DFT results

Within revTPSS, MgSnO<sub>2</sub> (Pmmn) is found to have a mean electron mass of 0.49 m_e. Within r²SCAN+D3(BJ), C<sub>4</sub>H<sub>5</sub>N<sub>3</sub>O<sub>5</sub> (P-1) (remark: doubtful) is found to have a mean electron mass of 4.85 m_e. Within rSCAN, BaSrGe<sub>4</sub>O<sub>6</sub> (Amm2) is found to have a mean electron mass of 0.34 m_e. In<sub>4</sub>AlP<sub>3</sub>As<sub>2</sub> (I-4m2) was studied in PBEsol, where its mean electron mass equals 0.05 m_e. La<sub>4</sub>PdO<sub>8</sub> (Cmmm) was studied in r²SCAN+rVV10, where its mean electron mass equals 1.58 m_e. C<sub>4</sub>H<sub>12</sub>Cl<sub>2</sub>CoN<sub>20</sub> (P4nc) (under 16 GPa pressure) was studied in TASK (remark: doubtful), where its mean electron mass equals 8.61 m_e. pyrite-type platinum pernitride (biaxial ε<sub>∥</sub> = -0.8%, (001) plane) was studied in r²SCAN+D3(BJ)+SOC, where its mean electron mass equals 0.46 m_e. beta-magnesium pyrovanadate (uniaxially strained by +1% along [010]) was studied in r2SCAN, where its mean electron mass equals 6.00 m_e. C<sub>6</sub>H<sub>2</sub>F<sub>4</sub>O<sub>2</sub> (P2<sub>1</sub>/c) was studied in r²SCAN+rVV10, where its mean electron mass equals 0.60 m_e. Within r²SCAN+D3(BJ), SnPt<sub>2</sub>O<sub>6</sub> (C2/m) (applied [001]–[010] shear of +1.5%) (remark: doubtful) is found to have a mean electron mass of 0.97 m_e. Within r2SCAN, Pb<sub>2</sub>Y<sub>2</sub>ZnW<sub>2</sub>O<sub>12</sub> (R-3) is found to have a mean electron mass of 1.85 m_e. YInPt<sub>2</sub>O<sub>7</sub> (Imma) was studied in PBEsol, where its mean electron mass equals 1.94 m_e. Within PBEsol, MgHg4Zn3S8 (P3m1) is found to have a mean electron mass of 0.07 m_e. KCuBi2O2Se2 (P-4m2) was studied in LAK, where its mean electron mass equals 0.22 m_e. LaH<sub>2</sub>Br (R-3m) (at the lattice parameters of LaH<sub>2</sub>I) was studied in r²SCAN+D3(BJ), where its mean electron mass equals 2.69 m_e. SnSeO<sub>5</sub> (C2/c) was studied in PBEsol, where its mean electron mass equals 0.46 m_e.